## triclinic O13 V7 (space group P-1, No. 2)
r2SCAN results
net magnetization: 0.45 μB/atom